Within GGA-PBEsol, WMn₂Pt in P4/mmm (uniaxial [110] strain of +0.8%) is found to have an avg. transverse strain ε_T of -0.212 %.

Within r²SCAN, Ge₅Si in P3m1 (uniaxial [0001] strain of +1.6%) is found to have an avg. transverse strain ε_T of -0.213 %.

Within r²SCAN, Mg₃BN₃ in P4/mmm (uniaxial [001] strain of +1.2%) is found to have an avg. transverse strain ε_T of -0.198 %.

Y2O2Se in P-3m1 (-1% uniaxial strain along [11-20]) was studied in r²SCAN, where its avg. transverse strain ε_T equals 0.285 %.

Within r²SCAN, AlRhF₆ in R3̄ (uniaxial [11̄00] strain of -1.5%) is found to have an avg. transverse strain ε_T of 0.249 %.

Within r²SCAN, La₆InAgZn₄ in I4/mmm (uniaxial [001] strain of -2.4%) is found to have an avg. transverse strain ε_T of 0.946 %.

Within r²SCAN, anatase HfO₂ in I4₁/amd (uniaxial [001] strain of -1%) is found to have an avg. transverse strain ε_T of 0.294 %.

In2Al2SbAs3 in P-4m2 (-0.75% uniaxial strain along [001]) was studied in HSE06, where its avg. transverse strain ε_T equals 0.252 %.

Within r²SCAN, Cd₅SSe₃Te in R3m (uniaxial [112̄0] strain of +1.2%) is found to have an avg. transverse strain ε_T of -0.428 %.

Within r²SCAN, V₂AlC MAX phase in P6₃/mmc (uniaxial [11̄00] strain of +3%) is found to have an avg. transverse strain ε_T of -0.612 %.

A15 Ta₃Sn (uniaxial [111] strain of -1%) was studied in r²SCAN (remark: doubtful: the k-mesh, or the interpolation on it, may be too coarse), where its avg. transverse strain ε_T equals 0.512 %.

Hg5SSeTe3 in R3m (-1% uniaxial strain along [0001]) was studied in r²SCAN, where its avg. transverse strain ε_T equals 0.314 %.

Within r²SCAN, Mg₃ZnO₄ in R3̄m (uniaxial [0001] strain of -0.5%) is found to have an avg. transverse strain ε_T of 0.097 %.

Within r²SCAN, Ga₆P₂AsSb₃ in P3m1 (uniaxial [0001] strain of +2.4%) is found to have an avg. transverse strain ε_T of -0.397 %.

Within r²SCAN, CaCdAsH in P6₃mc (uniaxial [112̄0] strain of +0.5%) is found to have an avg. transverse strain ε_T of -0.136 %.

Ag2InSnSb2 in R3m (-0.75% uniaxial strain along [0001]) was studied in r²SCAN, where its avg. transverse strain ε_T equals 0.276 %.

Within r²SCAN, InGaZnO₄ in R3m (uniaxial [11̄00] strain of -1.5%) is found to have an avg. transverse strain ε_T of 0.531 %.

Within GGA-PBEsol, AlB2-type ScB2 in P6/mmm (-1.5% uniaxial strain along [0001]) is found to have an avg. transverse strain ε_T of 0.205 %.

Within r²SCAN, Ca₃As₂P in P6̄2m (uniaxial [0001] strain of -0.75%) is found to have an avg. transverse strain ε_T of 0.130 %.

K₃ScCl₆ in R3̄ (uniaxial [0001] strain of +0.8%) was studied in HSE06, where its avg. transverse strain ε_T equals -0.185 %.

Within r²SCAN, 2H-InAs (uniaxial [112̄0] strain of +1%) is found to have an avg. transverse strain ε_T of -0.272 %.

MoN₂ in P6₃/mmc (uniaxial [11̄00] strain of +2.4%) was studied in r²SCAN, where its avg. transverse strain ε_T equals -0.506 %.

GeSi₂ in P3m1 (uniaxial [0001] strain of -2.4%) was studied in r²SCAN, where its avg. transverse strain ε_T equals 0.402 %.

Within r²SCAN, Ta2MoN3 in R32 (-1% uniaxial strain along [0001]) is found to have an avg. transverse strain ε_T of 0.246 %.